ruthenium metal in P6₃/mmc, #194, cleavage along a (0001) plane doped with Al at Ru sites, Γ_Al = 15.79 nm⁻² (1 per primitive 2D cell), cell charge q = 0, cleaved between atomic planes spaced by 2.13 Å | PBEsol on rescaled r2SCAN geometries (remark: not checked against measurements) | change in unrelaxed cleavage energy per Al atom with respect to the pristine crystal -0.37 eV | ideal cleavage strength (rigid separation, estimated at the opening where the r2SCAN stress peaks) 38.0 GPa | relative change in peak traction compared with the pure crystal, estimated at the r2SCAN peak opening -7.7 %
the gas-phase protolysis ScCp2Cl + CH3CH2OH → Sc(CH3CH2O)Cp2 + HCl | collision-limit rate theory on ωB97M-V//ωB97X-D3(BJ) (remark: this method missed its lab check on rates; no saddle was found, and the real rate may be far lower) | upper limit to log₁₀ k at 100 °C (high-pressure limit, k in cm³ molecule⁻¹ s⁻¹) -18.3 | upper limit to log₁₀ k at 200 °C (high-pressure limit, k in cm³ molecule⁻¹ s⁻¹) -16.8 | upper limit to log₁₀ k at 300 °C (high-pressure limit, k in cm³ molecule⁻¹ s⁻¹) -15.8 | upper limit to log₁₀ k at 400 °C (high-pressure limit, k in cm³ molecule⁻¹ s⁻¹) -15.1
uncovered (0001) face of alpha-phase Al₂O₃, reaction WF5* → WF4* + F* (further dissociation; following WF6 → WF5* + F*; the grafted W is bonded to three O of the surface), 1.37 nm² slab cell | HSE06-D3(BJ)//r2SCAN+rVV10 (remark: not checked against measurements; a lower path may exist; the starting surface has a lower form) | ΔE‡ 0.08 eV | reverse activation energy 0.52 eV | energetic span of the reaction path (largest rise from any state to a later one) 0.08 eV
gas-phase reaction VOCl₃ + HCOOH → VO(HCOO)Cl₂ + HCl | r2SCAN-D4//ωB97X-D3(BJ) (remark: the same calculation in ωB97M-V missed its lab check on activation energies; the saddle lies below the separated products) | Δ‡H at 298 K (singlet PES, referenced to separated reactants) 15.8 kJ/mol
bare β-Mo2N(001), recoil ejection of Mo from the surface, kick along the outward normal to the Mo atom, which has 2 Mo-N bonds to the surface and lies 0.43 Å below the highest atom, 1.44 nm² cell at 0 K, one trajectory after a recoil of 7.835 eV | r2SCAN molecular dynamics | restoring force on Mo at 14.6 fs 2.82 eV/Å | restoring force on Mo at 27.37 fs 2.94 eV/Å | restoring force on Mo at 44.12 fs 3.16 eV/Å | restoring force on Mo at 63.76 fs 2.43 eV/Å | restoring force on Mo at 89.03 fs 1.30 eV/Å | restoring force on Mo at 122.71 fs 0.81 eV/Å
dissociation of adsorbed CH₃CH(CH₃)OH into adsorbed CH₃C(CH₃)OH and H on Br-precovered Mo(110) (5.3 Br atoms per nm²), simulation cell of 1.12 nm² in the surface plane | r2SCAN+rVV10//rev-vdW-DF2 (remark: the same calculation in rev-vdW-DF2 missed its lab check on clean surfaces' barriers; the layer rearranges into a higher form than its reference, and a lower one may exist) | activation barrier relative to the adsorbed reactant 1.33 eV | apparent activation barrier, referenced to the gas-phase reactant 0.41 eV | coverage-induced shift of the transition-state energy from its clean-surface value, both relative to the gas phase 0.69 eV
AlN(10-10), with one OH on each top Al and one H on each top N, after replacing 4.3 OH per nm² by Br, 0.93 nm² cell | r2SCAN+rVV10 (remark: the starting surface has a lower form) | number of cleaved back bonds in the supercell 0
Ga-Zn-O in the amorphous phase (Ga:Zn at. ratio 1:5), O atom (bonded to 4 Zn; 3.39 Å from the defect) at interstitial H (charge -1; as H on metal; nearest metals Zn at 1.7 Å, Zn at 1.7 Å, Zn at 2.2 Å, Zn at 2.8 Å and Zn at 3.4 Å) | r2SCAN meta-GGA (remark: not checked against measurements; a learned potential made the glass; usually not the lowest form at this charge; without the cell's charged background, about 0.2 eV higher per unit of positive charge; with the core hole its sign may differ) | initial-state O 1s core-level shift (CLS) from the mean O binding energy in the defect-free film -0.53 eV | initial-state O 1s core-level shift (CLS) from the same atom's binding energy in the pristine structure -0.08 eV
low-cristobalite SiO₂(101) with 4.9 single silanol groups per square nanometre, reaction O-V(NMe2)3* + H2O → O-V(NMe2)2(OH)* + HNMe2 (co-reactant's ligand exchange; following O-H* + V(NMe2)4 → O-V(NMe2)3* + HNMe2; the grafted V is bonded to one O of the surface), 1.63 nm² slab cell | transition-state theory on HSE06-D3(BJ)//r2SCAN+rVV10 (remark: r2SCAN+rVV10 missed its lab check on barriers; the products lie above the transition state; the reference surface isn't in its lowest form; the reference surface relaxed to a lower form) | common logarithm of the barrier-crossing frequency per free site, in s⁻¹, from the gas at 1 Torr and 100 °C 2.7 | common logarithm of the barrier-crossing frequency per free site, in s⁻¹, from the gas at 1 Torr and 200 °C 2.3 | common logarithm of the barrier-crossing frequency per free site, in s⁻¹, from the gas at 1 Torr and 300 °C 2.1 | common logarithm of the barrier-crossing frequency per free site, in s⁻¹, from the gas at 1 Torr and 400 °C 1.9 | log10 of the surface reaction rate constant in s⁻¹, starting from the adsorbed state, at 100 °C 7.7 | log10 of the surface reaction rate constant in s⁻¹, starting from the adsorbed state, at 200 °C 8.6
In-Ga-O in the amorphous phase (In:Ga at. ratio 2:1), O atom (neighbours Ga at 1.81 Å (which has 4 O), Ga at 1.90 Å (4 O), In at 2.13 Å (6 O); 3.4 Å from the defect) at an O vacancy (charge 0; the missing O was bonded to 1 In and 2 Ga; nearest metals In at 1.5 Å, Ga at 1.9 Å, In at 3.2 Å, Ga at 3.2 Å and Ga at 3.4 Å) | r2SCAN with half a core hole (remark: such values missed their lab check; a learned potential made the glass; includes a lasting rearrangement of the glass) | O K-edge XAS onset shift vs. the same atom in the defect-free structure 0.50 eV | ΔE_centroid (O K-edge XAS, relative to the same atom without the defect) -0.06 eV
baddeleyite (zirconium oxide), Ga(Zr)-Ta(Zr) complex, charge +1, spin 1/2, about C1 symmetry, nucleus: Zr with 7 O at 2.04 to 2.30 Å, 2.3 Å from the atom with the most spin | HSE06 hybrid DFT (remark: a lower, rearranged state exists; the isotropic part is numerically unsure by about 3 MHz; the isotropic part lacks core polarization) | ⁹¹Zr principal hyperfine coupling constant of smallest magnitude 8.38 MHz | intermediate-magnitude principal value of the ⁹¹Zr hyperfine tensor 8.91 MHz | A(⁹¹Zr) principal value (largest in magnitude) 10.4 MHz
aqueous [Hf(C7H4O3)(OH)4]²⁻, octahedral, singlet, ligand bound by 1 carboxyl O and 1 phenolic O; ligand, in any protonation state: salicylate | B3LYP-D4/C-PCM with no outer waters | maximum harmonic vibrational wavenumber 3843 1/cm
O absorbed interstitially just beneath the CoSi₂(110) surface with Co/Si termination, 1.2 O atoms/nm², lowest-energy site 2.15–4.3 Å below the surface | rev-vdW-DF2 | z(O) − z(top atoms of clean surface) -2.20 angstrom | nearest-neighbor O–Si distance 1.69 angstrom | nearest-neighbor O–Co distance 1.87 angstrom | AIM atomic charge q_O -1.55 e
Zr-O bond breaking by F⁻(aq) in ZrO₂ modeled as a Zr(OH)₃-OZr(OH)₃ cluster, +1 explicit H₂O, etchant 1 mol/L, metal coordinates the incoming group first | ωB97M-V/SMD//B3LYP-D4 (remark: this method missed its lab check; includes the metal's uptake of water; the metal may hold too few waters; with so few waters the separated reactants lie too high, so the etchant seems too reactive; forms with a further bridge, which can be much lower, were left out) | G_rel of the product complex (25 °C, reference: infinitely separated reactants) -40.4 kJ/mol
vacancy-compensated antipolar Pbca-HfO₂ (6.25 cation% Al, 6.25 cation% Gd, 3.12% of O sites vacant), no applied stress, one SQS realization with cell contents Hf₂₈Al₂Gd₂O₆₂ | HSE06 on r2SCAN+rVV10 geometries (remark: not checked against measurements; 4f levels left out) | calculated E_g (counting any defect levels) 5.74 eV
a-InGaZnO₄ surface at a coverage of 6.9 OH/nm², band of the rock of CH3 bonded to C (the highest in wavenumber of 4 such; one mode per cell) at the reacting site before the step O-AlMe(OiPr)* + H2O → O-Al(OH)(OiPr)* + CH4 (earlier: AlMe2(OiPr) monomer binds at O-H and loses Me as CH4), lateral cell size 1.2 nm² | r2SCAN+rVV10 (remark: not checked against measurements; one small patch, and a learned potential made the glass) | out-of-plane IR intensity per cell 0.1 km/mol
a-InGaZnO (In:Ga:Zn = 1:4:1), In atom (bonded to 5 O; 3.60 Å from the defect) at interstitial H (charge -1; as H on metal; nearest metals Ga at 1.8 Å, In at 1.9 Å, Ga at 2.2 Å, Ga at 3.2 Å and Ga at 3.3 Å) | LAK on r2SCAN geometries (remark: such values missed their lab check, which had only other elements; a learned potential made the glass; usually not the lowest form at this charge; includes a lasting rearrangement of the glass) | nuclear quadrupole interaction constant C_Q(¹¹⁵In) -220 MHz
α-Ga2O3 in R-3c, interstitial Ni, charge +2, 2 unpaired electrons, no free-carrier scattering, 1e20 defects/cm³ | r2SCAN + T-matrix and Boltzmann transport (remark: this method missed its lab check on dopants that give free carriers; the defect's scattering is probably a little low; leaves out scattering by the defect's spin or reorientation) | average phonon-defect relaxation rate 1/τ at 1.5 THz, force-constant change only 3.8 ns⁻¹ | average phonon-defect relaxation rate 1/τ at 2 THz, force-constant change only 13 ns⁻¹ | average phonon-defect relaxation rate 1/τ at 3 THz, force-constant change only 100 ns⁻¹ | average phonon-defect relaxation rate 1/τ at 4 THz, force-constant change only 150 ns⁻¹ | average phonon-defect relaxation rate 1/τ at 6 THz, force-constant change only 100 ns⁻¹ | average phonon-defect relaxation rate 1/τ at 8 THz, force-constant change only 190 ns⁻¹
In-Zn-O in the amorphous phase (In:Zn at. ratio 2:1), Zn atom (bonded to 4 O; 3.79 Å from the defect) at an O vacancy holding two H (charge 0; as two H on metals; the missing O was bonded to 1 In and 2 Zn; nearest metals Zn at 2.0 Å, In at 2.1 Å, Zn at 2.3 Å, In at 3.4 Å and In at 3.4 Å) | r2SCAN meta-GGA (remark: not checked against measurements; a learned potential made the glass; with the core hole its sign may differ) | initial-state Zn 1s core-level shift (CLS) from the mean Zn binding energy in the defect-free film -0.43 eV | initial-state Zn 1s core-level shift (CLS) from the same atom's binding energy in the pristine structure -0.18 eV
single titanium adatom at an A-type step, with its square microfacet, on Rh(111) | transition-state theory on PBEsol (remark: the same calculation in r2SCAN+rVV10 missed its lab check on barriers; the prefactor is assumed, and may be tenfold off) | exchange rate per path for step descent at 25 °C 190000 s⁻¹ | exchange rate per path for step descent at 100 °C 5.3e+06 s⁻¹ | exchange rate per path for step descent at 250 °C 2.4e+08 s⁻¹ | exchange rate per path for step descent at 400 °C 2e+09 s⁻¹
gaseous Rh(EtCp)(CO)2, name: dicarbonyl(ethylcyclopentadienyl)rhodium | G0W0@ωB97X-D3(BJ)//ωB97X-D3(BJ) (remark: not checked against measurements) | IE of occupied level 25, numbered from the top with degenerate levels merged 27.3 eV | IE of occupied level 26, numbered from the top with degenerate levels merged 34.3 eV
gaseous Nb(OMe), name: methoxoniobium | G0W0@ωB97X-D3(BJ)//ωB97X-D3(BJ) (remark: not checked against measurements) | IE of occupied level 1, numbered from the top with degenerate levels merged 6.7 eV | IE of occupied level 2, numbered from the top with degenerate levels merged 6.9 eV | IE of occupied level 3, numbered from the top with degenerate levels merged 7.1 eV | IE of occupied level 4, numbered from the top with degenerate levels merged 10.7 eV | IE of occupied level 5, numbered from the top with degenerate levels merged 11.0 eV | IE of occupied level 6, numbered from the top with degenerate levels merged 14.8 eV
wurtzite-structure GaN containing 8.33 at.% zinc and 8.33 at.% titanium relative to total cations, (0001) film, -2% biaxial strain, one Ga₄₀Zn₄Ti₄N₄₈ SQS | r2SCAN+rVV10 | mean q_B(Ti) 2.04 e
initially bare Si(100), with buckled dimers (p(2×2)), after adsorbing 1.7 N per nm², reaction 1/2 N2(g) → N(surface), 1.18 nm² cell | r2SCAN+rVV10 (remark: this method missed its lab check on metals; a rebuilt layer, which a real surface needn't reach) | average reaction energy from zero to this coverage -1.27 eV